| Compound | Space group | Functional | Result |
|---|---|---|---|
| Ba2Ag3InAl4 | P-4m2, No. 115 | DFT (r2SCAN) | Ba-5d N(EF) per eV per Ba atom 0.69; Ag-4d N(EF) per eV per Ag atom 0.066; In-5s N(EF) per eV per In atom 0.034; In-5p N(EF) per eV per In atom 0.26; Al-3p N(EF) per eV per Al atom 0.65 |
| Y6SnSb5 | C2/m, No. 12 | r2SCAN+rVV10 | wavelength of the dip in R(λ) 570 nm; reflectivity at the dip 33 % |
| SrPb(CN2)Cl2 | Cm, No. 8 | r2SCAN shifted to the HSE06 gap | principal refractive index at 589 nm (axis inclined 21° to c) 1.91; b-axis refractive index at 589 nm 1.93; refractive index at 589 nm for light polarized at 13° to a 2.27 |
| Cs2GeSiTe4 | Fddd, No. 70 | r2SCAN+rVV10 | average Bader charge of Cs 0.79 e; average Bader charge of Ge 0.38 e; average Bader charge of Si 0.86 e; average Bader charge of Te -0.71 e |
| Rb3Pb2MnF9 | P-3m1, No. 164 | r2SCAN+U | Mn spin moment magnitude (with SOC) 4.24 μ_B; total spin moment M_spin with spin–orbit coupling (SOC) 5.00 μB per formula unit |
| Y3In2Al4 | C2/m, No. 12 | DFT (r2SCAN) | resistivity–mean free path product along the worst axis 25.2 ×10⁻¹⁶ Ω m² |
| Ba3Ga2(HPO3)6 | R-3, No. 148 | DFT (r2SCAN) | me* 0.85 m_0 |
| AgCuPdF6 | P42nm, No. 102 | r2SCAN shifted to the HSE06 gap | computed absorption threshold measured from the band-gap energy 0.32 eV; direct-transition absorption onset at α = 10 × 10⁴ cm⁻¹ 0.49 eV; α_dir(589 nm) 27 per μm; ideal solar cell efficiency η (thickness L = 0.5 μm, direct absorption) 0.5 % |
| Co8O2(TeO6)(AsO4)2 | P21/c, No. 14 | r2SCAN+U | effective hole mass along the crystallographic c axis 4.7 m_0; hole effective mass along b 38 m_0 |
| Sr3SeO6 | R-3, No. 148 | DFT (r2SCAN) | Se 4p orbital occupancy per atom 1.3; mean energy of the filled selenium 4p states measured from the valence band edge -5.63 eV; O 2p orbital occupancy per atom 5.1; mean energy of the filled oxygen 2p states measured from the valence band edge -1.90 eV |
| Lu2PtSi | Amm2, No. 38 | DFT (r2SCAN) | mean Bader basin volume V_Bader of Lu 15.0 Å^3; mean Bader basin volume V_Bader of Pt 28.5 Å^3; mean Bader basin volume V_Bader of Si 24.2 Å^3 |
| ScInTe3 | Cmc21 | r2SCAN+rVV10 | mean Bader basin volume V_Bader of Sc 12.0 Å^3; mean Bader basin volume V_Bader of In 23.6 Å^3; mean Bader basin volume V_Bader of Te 43.2 Å^3 |